Computed values

r2SCAN predicts that ZnPtSc (space group Cmcm, No. 63) has a plasma frequency of 4.86 eV, a rms Fermi velocity of 5.92 ×10⁵ m/s, a resistivity times mean free path of 13.7 ×10⁻¹⁶ Ω m², a lowest plasma frequency of 3.77 eV, a highest plasma frequency of 6.09 eV and a resistivity times mean free path along best axis of 10.0 ×10⁻¹⁶ Ω m².
r2SCAN predicts that In2Ti4Hf2N (space group I4/mmm, No. 139) has a plasma frequency of 1.77 eV, a rms Fermi velocity of 1.61 ×10⁵ m/s, a resistivity times mean free path of 27.6 ×10⁻¹⁶ Ω m², a lowest plasma frequency of 1.69 eV, a highest plasma frequency of 1.92 eV and a resistivity times mean free path along best axis of 22.5 ×10⁻¹⁶ Ω m².
r2SCAN predicts that PtRh7Cr4 (space group P-1, No. 2) has a plasma frequency of 3.47 eV, a rms Fermi velocity of 2.75 ×10⁵ m/s, a resistivity times mean free path of 12.5 ×10⁻¹⁶ Ω m², a lowest plasma frequency of 2.27 eV, a highest plasma frequency of 4.31 eV and a resistivity times mean free path along best axis of 9.18 ×10⁻¹⁶ Ω m².
r2SCAN predicts that Ga3Ta5 (space group I4/mcm, No. 140) has a plasma frequency of 2.68 eV, a rms Fermi velocity of 2.88 ×10⁵ m/s, a resistivity times mean free path of 22.3 ×10⁻¹⁶ Ω m², a lowest plasma frequency of 1.96 eV, a highest plasma frequency of 3.73 eV and a resistivity times mean free path along best axis of 13.5 ×10⁻¹⁶ Ω m².
r2SCAN gives In5RuCe (space group P4/mmm, No. 123) a plasma frequency of 3.24 eV, a rms Fermi velocity of 4.65 ×10⁵ m/s, a resistivity times mean free path of 23.1 ×10⁻¹⁶ Ω m², a lowest plasma frequency of 3.04 eV, a highest plasma frequency of 3.34 eV and a resistivity times mean free path along best axis of 21.6 ×10⁻¹⁶ Ω m².
r2SCAN predicts that InZn3Sr4 (space group I4/mmm, No. 139) has a plasma frequency of 3.84 eV, a rms Fermi velocity of 5.59 ×10⁵ m/s, a resistivity times mean free path of 20.1 ×10⁻¹⁶ Ω m², a lowest plasma frequency of 3.83 eV, a highest plasma frequency of 3.84 eV and a resistivity times mean free path along best axis of 19.5 ×10⁻¹⁶ Ω m².
r2SCAN gives Hf2Mn3Si (space group C2/m) a plasma frequency of 3.14 eV, a rms Fermi velocity of 2.88 ×10⁵ m/s, a resistivity times mean free path of 15.8 ×10⁻¹⁶ Ω m², a lowest plasma frequency of 3.09 eV, a highest plasma frequency of 3.21 eV and a resistivity times mean free path along best axis of 14.7 ×10⁻¹⁶ Ω m².
r2SCAN predicts that Zn4Cu8Y (space group I4/mmm, No. 139) has a plasma frequency of 5.71 eV, a rms Fermi velocity of 7.25 ×10⁵ m/s, a resistivity times mean free path of 11.6 ×10⁻¹⁶ Ω m², a lowest plasma frequency of 5.12 eV, a highest plasma frequency of 5.98 eV and a resistivity times mean free path along best axis of 10.6 ×10⁻¹⁶ Ω m².
r2SCAN predicts that In3IrRhZr3 (space group P-6, No. 174) has a plasma frequency of 3.47 eV, a rms Fermi velocity of 5.23 ×10⁵ m/s, a resistivity times mean free path of 22.2 ×10⁻¹⁶ Ω m², a lowest plasma frequency of 2.38 eV, a highest plasma frequency of 4.98 eV and a resistivity times mean free path along best axis of 11.8 ×10⁻¹⁶ Ω m².
r2SCAN predicts that PtSrGe2Si (space group I4mm, No. 107) has a plasma frequency of 5.02 eV, a rms Fermi velocity of 7.92 ×10⁵ m/s, a resistivity times mean free path of 16.3 ×10⁻¹⁶ Ω m², a lowest plasma frequency of 4.53 eV, a highest plasma frequency of 5.25 eV and a resistivity times mean free path along best axis of 15.5 ×10⁻¹⁶ Ω m².
r2SCAN gives TiRhSr2O6 (space group Fm-3m, No. 225) a plasma frequency of 2.24 eV, a rms Fermi velocity of 2.93 ×10⁵ m/s, a resistivity times mean free path of 29.2 ×10⁻¹⁶ Ω m² and a spin polarisation of current of -100 %.
r2SCAN gives Zn4Co2Sc (space group I4/mmm, No. 139) a plasma frequency of 2.38 eV, a rms Fermi velocity of 2.61 ×10⁵ m/s, a resistivity times mean free path of 25.0 ×10⁻¹⁶ Ω m², a lowest plasma frequency of 1.78 eV, a highest plasma frequency of 2.62 eV and a resistivity times mean free path along best axis of 21.2 ×10⁻¹⁶ Ω m².
r2SCAN gives Ni7Rh2Pd (space group P-1) a plasma frequency of 4.68 eV, a rms Fermi velocity of 3.18 ×10⁵ m/s, a resistivity times mean free path of 8.76 ×10⁻¹⁶ Ω m², a lowest plasma frequency of 4.61 eV, a highest plasma frequency of 4.80 eV and a resistivity times mean free path along best axis of 7.91 ×10⁻¹⁶ Ω m².
r2SCAN+rVV10 predicts that SrGeBi (space group Cmcm) has a plasma frequency of 3.73 eV, a rms Fermi velocity of 6.39 ×10⁵ m/s, a resistivity times mean free path of 24.1 ×10⁻¹⁶ Ω m², a lowest plasma frequency of 2.69 eV, a highest plasma frequency of 4.49 eV and a resistivity times mean free path along best axis of 16.7 ×10⁻¹⁶ Ω m².
r2SCAN predicts that InZn3Ti4 (space group P4/mmm, No. 123) has a plasma frequency of 4.06 eV, a rms Fermi velocity of 5.55 ×10⁵ m/s, a resistivity times mean free path of 17.3 ×10⁻¹⁶ Ω m², a lowest plasma frequency of 2.52 eV, a highest plasma frequency of 4.64 eV and a resistivity times mean free path along best axis of 12.9 ×10⁻¹⁶ Ω m².
r2SCAN predicts that Zn4Pd3Sc2 (space group C2/m, No. 12) has a plasma frequency of 4.31 eV, a rms Fermi velocity of 6.21 ×10⁵ m/s, a resistivity times mean free path of 16.9 ×10⁻¹⁶ Ω m², a lowest plasma frequency of 3.50 eV, a highest plasma frequency of 4.97 eV and a resistivity times mean free path along best axis of 12.8 ×10⁻¹⁶ Ω m².
r2SCAN gives Zr2HfAs2 (space group P4/mbm, No. 127) a plasma frequency of 2.49 eV, a rms Fermi velocity of 3.66 ×10⁵ m/s, a resistivity times mean free path of 32.1 ×10⁻¹⁶ Ω m², a lowest plasma frequency of 2.45 eV, a highest plasma frequency of 2.59 eV and a resistivity times mean free path along best axis of 29.0 ×10⁻¹⁶ Ω m².
r2SCAN gives V2MnTe4 (space group C2/m, No. 12) a plasma frequency of 0.99 eV, a rms Fermi velocity of 1.85 ×10⁵ m/s, a resistivity times mean free path of 112 ×10⁻¹⁶ Ω m², a lowest plasma frequency of 0.60 eV, a highest plasma frequency of 1.27 eV and a resistivity times mean free path along best axis of 77.4 ×10⁻¹⁶ Ω m².
r2SCAN gives ZnPd5Mn2 (space group Pbam, No. 55) a plasma frequency of 4.63 eV, a rms Fermi velocity of 7.16 ×10⁵ m/s, a resistivity times mean free path of 17.3 ×10⁻¹⁶ Ω m², a lowest plasma frequency of 4.29 eV, a highest plasma frequency of 4.89 eV and a resistivity times mean free path along best axis of 15.5 ×10⁻¹⁶ Ω m².
r2SCAN gives Pt2MnMg (space group P4/mmm, No. 123) a plasma frequency of 5.22 eV, a rms Fermi velocity of 7.90 ×10⁵ m/s, a resistivity times mean free path of 15.1 ×10⁻¹⁶ Ω m², a lowest plasma frequency of 4.66 eV, a highest plasma frequency of 6.19 eV and a resistivity times mean free path along best axis of 10.9 ×10⁻¹⁶ Ω m².
r2SCAN gives CaMgRh4 (space group F-43m) a plasma frequency of 4.93 eV, a rms Fermi velocity of 3.82 ×10⁵ m/s and a resistivity times mean free path of 8.91 ×10⁻¹⁶ Ω m².
r2SCAN gives InAuPdY (space group F-43m, No. 216) a plasma frequency of 6.05 eV, a rms Fermi velocity of 7.75 ×10⁵ m/s and a resistivity times mean free path of 10.8 ×10⁻¹⁶ Ω m².
r2SCAN predicts that CaPt12B6 (space group R-3m) has a plasma frequency of 3.22 eV, a rms Fermi velocity of 4.26 ×10⁵ m/s, a resistivity times mean free path of 22.2 ×10⁻¹⁶ Ω m², a lowest plasma frequency of 2.83 eV, a highest plasma frequency of 3.40 eV and a resistivity times mean free path along best axis of 20.0 ×10⁻¹⁶ Ω m².
r2SCAN predicts that Rh2La3Ge3 (space group Cmcm, No. 63) has a plasma frequency of 2.53 eV, a rms Fermi velocity of 3.16 ×10⁵ m/s, a resistivity times mean free path of 26.6 ×10⁻¹⁶ Ω m², a lowest plasma frequency of 1.72 eV, a highest plasma frequency of 3.34 eV and a resistivity times mean free path along best axis of 16.8 ×10⁻¹⁶ Ω m².
r2SCAN+rVV10 predicts that Na3Pb2NpSe6 (space group C2/m) has a plasma frequency of 1.82 eV, a rms Fermi velocity of 3.20 ×10⁵ m/s, a resistivity times mean free path of 53.5 ×10⁻¹⁶ Ω m², a lowest plasma frequency of 0.69 eV, a highest plasma frequency of 2.20 eV and a resistivity times mean free path along best axis of 37.5 ×10⁻¹⁶ Ω m².
r2SCAN predicts that Fe12SiB5 (space group Immm, No. 71) has a plasma frequency of 3.32 eV, a rms Fermi velocity of 2.58 ×10⁵ m/s, a resistivity times mean free path of 14.2 ×10⁻¹⁶ Ω m², a lowest plasma frequency of 3.04 eV, a highest plasma frequency of 3.49 eV and a resistivity times mean free path along best axis of 12.5 ×10⁻¹⁶ Ω m².
r2SCAN predicts that HoHg3 (space group P63/mmc) has a plasma frequency of 5.29 eV, a rms Fermi velocity of 7.56 ×10⁵ m/s, a resistivity times mean free path of 13.9 ×10⁻¹⁶ Ω m², a lowest plasma frequency of 5.05 eV, a highest plasma frequency of 5.41 eV and a resistivity times mean free path along best axis of 13.4 ×10⁻¹⁶ Ω m².
r2SCAN+rVV10 predicts that ordered In3.75Ga0.25Bi (space group P4/mmm, No. 123) has a plasma frequency of 6.38 eV, a rms Fermi velocity of 9.75 ×10⁵ m/s, a resistivity times mean free path of 12.8 ×10⁻¹⁶ Ω m², a lowest plasma frequency of 6.37 eV, a highest plasma frequency of 6.39 eV and a resistivity times mean free path along best axis of 12.4 ×10⁻¹⁶ Ω m².
r2SCAN predicts that Pd3PtSi2 (space group Pmc21) has a plasma frequency of 3.91 eV, a rms Fermi velocity of 6.94 ×10⁵ m/s, a resistivity times mean free path of 23.2 ×10⁻¹⁶ Ω m², a lowest plasma frequency of 3.30 eV, a highest plasma frequency of 4.27 eV and a resistivity times mean free path along best axis of 19.2 ×10⁻¹⁶ Ω m².
r2SCAN predicts that Ta2ScB6 (space group P6/mmm, No. 191) has a plasma frequency of 6.53 eV, a rms Fermi velocity of 8.85 ×10⁵ m/s, a resistivity times mean free path of 10.4 ×10⁻¹⁶ Ω m², a lowest plasma frequency of 6.40 eV, a highest plasma frequency of 6.60 eV and a resistivity times mean free path along best axis of 10.4 ×10⁻¹⁶ Ω m².
r2SCAN gives Cu3RhY2Ge4 (space group P-4m2, No. 115) a plasma frequency of 4.83 eV, a rms Fermi velocity of 6.00 ×10⁵ m/s, a resistivity times mean free path of 13.6 ×10⁻¹⁶ Ω m², a lowest plasma frequency of 4.32 eV, a highest plasma frequency of 5.06 eV and a resistivity times mean free path along best axis of 12.3 ×10⁻¹⁶ Ω m².
r2SCAN predicts that costibite CoSbS has a plasma frequency of 0.40 eV, a rms Fermi velocity of 1.68 ×10⁵ m/s, a resistivity times mean free path of 542 ×10⁻¹⁶ Ω m², a lowest plasma frequency of 0.34 eV, a highest plasma frequency of 0.47 eV and a resistivity times mean free path along best axis of 432 ×10⁻¹⁶ Ω m².